At the MACE-MPA-0 (machine-learned potential) level, Mg4Zn3O7 (space group R-3m) (remark: without LO-TO splitting) shows a highest zone-center phonon frequency of 572 cm-1. According to PBEsol, tetragonal GeO2 (+1.6% uniaxial strain along [100]) has a mean electron effective mass of 0.22 m_e. According to SevenNet-0 (machine-learned potential), CrTaO4 (space group I4_1md) has a volume of 11.4 Å³/atom. According to PBEsol, Ga2PAs (space group Cm) (+1.6% uniaxial strain along [001]) has a longest distance from Ga to its first shell of neighbours of 2.460 Å and a mean transverse strain of -0.423 %. At the BLYP level, Ba8Bi4OH2 (space group I4/mmm) shows a theoretical band gap of 0.54 eV. At the r2SCAN level, an isolated sheet of MoS2 shows a theoretical smallest direct gap of 1.765 eV. At the PBEsol level, InAlO3 (space group R3m) (-1.5% biaxial strain in the (10-10) plane) shows a volume of 10.9 Å³/atom. According to PET-OMat-S (machine-learned potential), NiMgZn2 (space group P4/mmm) (on the lattice of NiHgZn2) has a lowest optical phonon at the zone centre (negative if imaginary) of 108.2 cm⁻¹.